1. ZrBi<sub>2</sub>SrO<sub>6</sub> (R3, No. 146): r2SCAN meta-GGA m<sub>e</sub>* 1.12 mₑ
2. CoPTe (P2<sub>1</sub>3, No. 198): mTASK m<sub>e</sub>* 2.62 mₑ
3. LaSrAsS (R3m, No. 160): N12-SX m<sub>e</sub>* 0.33 mₑ
4. Sr8N4O (F-43m): HSE06 hybrid DFT m<sub>e</sub>* 0.78 mₑ
5. MgIn2SeSTe2 (P1): r2SCAN meta-GGA m<sub>e</sub>* 0.20 mₑ
6. ZrGeSeTe3 (Cmc21), sheet, 1 layer: DFT-LDA m<sub>e</sub>* 0.43 mₑ
7. Cu2ZnI4 (I-42m): r2SCAN meta-GGA m<sub>e</sub>* 0.27 mₑ
8. Cu<sub>4</sub>Na<sub>3</sub>KS<sub>4</sub> (C2/m, No. 12): DFT (PBEsol) (remark: doubtful: the gap is so narrow that the bands may be inverted) m<sub>e</sub>* 0.09 mₑ
9. PtSnHfSe<sub>6</sub> (Cm, No. 8): r2SCAN+D3(BJ) (remark: doubtful) m<sub>e</sub>* 1.02 mₑ
10. RuFe<sub>5</sub>Ti<sub>3</sub>Si<sub>3</sub> (Imm2, No. 44): r2SCAN+rVV10 (remark: doubtful) m<sub>e</sub>* 2.08 mₑ
11. Sr4ZnCdO6 (C2/m): r2SCAN meta-GGA m<sub>e</sub>* 0.41 mₑ
12. TiMg<sub>2</sub>SiN<sub>4</sub> (Pmn2<sub>1</sub>, No. 31): DFT (PBEsol) m<sub>e</sub>* 1.30 mₑ
13. PtSn<sub>2</sub>S<sub>6</sub> (C2/m, No. 12): HSE06+D3 m<sub>e</sub>* 0.45 mₑ
14. Ca3MgNb2N6 (P1): TPSS m<sub>e</sub>* 0.80 mₑ
15. InNaFr<sub>2</sub>F<sub>6</sub> (Fm-3m, No. 225): HSE06 hybrid DFT m<sub>e</sub>* 0.45 mₑ
16. Zn<sub>2</sub>HgCdTe<sub>4</sub> (I-4, No. 82): DFT (PBEsol) m<sub>e</sub>* 0.04 mₑ